Computed values

crystal; space group; functional; Mn magnetic moment [μ_B]; Ru magnetic moment [μ_B]
MnRu2Ir5; I4/mmm, tetragonal; r²SCAN; 3.47; -0.21